## HgS$_{2}$Zn (No. 8)
r2SCAN results
calculated largest energy gap near the Fermi level: 0.881 eV
calculated energy gap between occupied and unoccupied states: 0.881 eV

## (1 0 0)-oriented AuPb$_{4}$Rh surface (No. 97), film 7.0 angstroms in thickness
PBE results
work function φ: 3.39 eV